magnesium cadmium selenide Mg2CdSe3 (space group #9) by r2SCAN and r2SCAN+rVV10 (remark: signs depend on the cell's orientation) => 33 component of the linear electro-optic tensor r 2.10 pm/V, 21 component of the linear electro-optic tensor r 1.39 pm/V, 62 component of the linear electro-optic tensor r 1.31 pm/V, 11 component of the linear electro-optic tensor r -1.22 pm/V, 23 component of the linear electro-optic tensor r -0.96 pm/V, 42 component of the linear electro-optic tensor r -0.96 pm/V
Ba3B6O11F2 (space group P21) by r²SCAN (remark: signs depend on the cell's orientation) => 52 component of the linear electro-optic tensor r 0.34 pm/V, 43 component of the linear electro-optic tensor r 0.23 pm/V
CaMg2Al2N4 (space group Cm) by r²SCAN (remark: signs depend on the cell's orientation) => 33 component of the linear electro-optic tensor r -3.16 pm/V, 51 component of the linear electro-optic tensor r -1.76 pm/V, 42 component of the linear electro-optic tensor r 1.72 pm/V, 13 component of the linear electro-optic tensor r -1.17 pm/V, 23 component of the linear electro-optic tensor r 0.88 pm/V, 11 component of the linear electro-optic tensor r 0.71 pm/V
LaSnSbO6 (space group #149) by r²SCAN (remark: signs depend on the cell's orientation) => 22 component of the linear electro-optic tensor r 0.49 pm/V, 41 component of the linear electro-optic tensor r -0.20 pm/V
magnesium zinc telluride MgZnTe2 (space group #160) by r2SCAN and r2SCAN+rVV10 (remark: signs depend on the cell's orientation) => 33 component of the linear electro-optic tensor r -2.84 pm/V, 22 component of the linear electro-optic tensor r 2.57 pm/V, 13 component of the linear electro-optic tensor r 1.70 pm/V, 51 component of the linear electro-optic tensor r 1.49 pm/V
Se2F (space group #1) by r2SCAN and r2SCAN+rVV10 (remark: signs depend on the cell's orientation) => 13 component of the linear electro-optic tensor r -20.7 pm/V, 11 component of the linear electro-optic tensor r 16.3 pm/V, 53 component of the linear electro-optic tensor r 10.9 pm/V, 31 component of the linear electro-optic tensor r 8.86 pm/V, 51 component of the linear electro-optic tensor r -8.36 pm/V, 12 component of the linear electro-optic tensor r -6.61 pm/V
Ga2Te2Se (space group #9) by r2SCAN and r2SCAN+rVV10 (remark: signs depend on the cell's orientation) => 33 component of the linear electro-optic tensor r 9.01 pm/V, 13 component of the linear electro-optic tensor r -3.31 pm/V, 11 component of the linear electro-optic tensor r 2.08 pm/V, 51 component of the linear electro-optic tensor r -1.81 pm/V, 23 component of the linear electro-optic tensor r -1.68 pm/V, 42 component of the linear electro-optic tensor r -1.01 pm/V
AsOF (space group #9) by r2SCAN and r2SCAN+rVV10 (remark: signs depend on the cell's orientation) => 31 component of the linear electro-optic tensor r -0.13 pm/V, 51 component of the linear electro-optic tensor r 0.06 pm/V, 21 component of the linear electro-optic tensor r -0.04 pm/V, 13 component of the linear electro-optic tensor r 0.03 pm/V